Within r2SCAN ΔSCF on HSE06 geometries, a Si atom (bonded to 1 O at 1.55 Å and 3 Si at 2.36 to 2.41 Å; 1.5 Å from the defect's centre; 0.7 Å into the Si from the interface) at an O dangling bond (backed by one Si) (charge -1; 0.8 Å into the amorphous SiO2 from the interface) in a stack of SiO2 on (111) silicon (model 2) (remark: atoms' shifts narrowly missed their lab check; one small model of the interface; the frozen core made Si's shifts 12% too large in test molecules) is found to have a BE(Si 2p) − mean BE(Si 2p inside defect-free Si) of -0.77 eV.